| Formula | Symmetry | Method | Lowest optical phonon at Γ (negative if imaginary) by a learned potential [cm⁻¹] | Highest phonon at Γ without the LO shift by a learned potential [cm⁻¹] | Lowest phonon among the waves that double the cell (negative if imaginary) by a learned potential [cm⁻¹] | Most imaginary phonon (negative, or 0 if there is none) by a learned potential [cm⁻¹] | Top of the phonon spectrum by a learned potential [cm⁻¹] | Mean phonon frequency by a learned potential [cm⁻¹] |
|---|---|---|---|---|---|---|---|---|
| hexagonal Y2Au6Si3 | P-62m | a learned potential, harmonic, on a structure that the potential relaxed and DFT didn't | 52 | 376 | 33 | 0 | 378 | 156 |